tetragonal Ba2HFI2 (space group P-4m2), +0.8% [110] uniaxial strain by r2SCAN (remark: without LO-TO splitting) → highest optical phonon frequency at Γ 774 cm⁻¹